Simulation summary

Calculations on a (100)-oriented surface of Zn<sub>3</sub>Hg<sub>2</sub>S<sub>4</sub>Se (I-4m2) (t<sub>film</sub> = 7.9 Å) with DFT (PBEsol) yield an ionization energy of 5.62 eV.
With DFT (r2SCAN), we obtain for a two-dimensional (2D) nanosheet of RhBr<sub>3</sub> (C2/m) (thickness of 2 layers) an ionization energy of 6.33 eV.
With TASK, we obtain for a (110)-oriented surface of PbZrO<sub>4</sub> (I4<sub>1</sub>md) (t<sub>film</sub> = 9.8 Å) an ionization energy of 7.88 eV.
With r²SCAN+SOC, we obtain for a (100)-oriented surface of ordered In<sub>0.2</sub>Al<sub>0.8</sub>N (I-4) (t<sub>film</sub> = 14.2 Å) an ionization energy of 5.98 eV.
With N12-SX, we obtain for a (11-20) film of BaTiF6 (about 7 Å thick, with Cl for the outermost F) an ionization energy of 8.91 eV.
Calculations on a (100)-oriented surface of ordered Ga<sub>0.2</sub>Al<sub>0.8</sub>Sb (I-4m2) (t<sub>film</sub> = 4.4 Å) with HSE03 yield an ionization energy of 5.40 eV.
Calculations on a (11-20)-oriented surface of Zn<sub>2</sub>HgSe<sub>2</sub>Te (P3m1) (t<sub>film</sub> = 6.3 Å) with hybrid DFT (HSE06) yield an ionization energy of 5.97 eV.
Calculations on a (010)-oriented surface of Al<sub>4</sub>InPAs<sub>4</sub> (Cm) (t<sub>film</sub> = 8.1 Å) with DFT (r2SCAN) yield an ionization energy of 5.62 eV.